{"compound": "bare Ru(0001) versus methylated amorphous SiO2 (a model of SiOCH), with 2.8 Si-CH3 and 1.4 OH per nm²", "system": "initial uptake of tricarbonyl(trimethylenemethane)ruthenium after the inhibitor 1-hexyne (100 Pa; a full layer wherever it stays), precursor at 10 Pa", "method": "transition-state theory on optB88-vdW//r²SCAN+rVV10 (no better than guessing on published processes)", "remark": "r2SCAN+rVV10 missed its lab check on sticking probabilities; first steps on ideal surfaces, not a film's selectivity; one patch of a glass that a learned potential made; the slab may have a lower form; this approach missed its lab check on selectivity; uptake on Ru(0001) may be too low; uptake on SiOCH may be too low", "base-10 logarithm of the uptake rate on Ru(0001) relative to SiOCH at 150 °C": -84.4}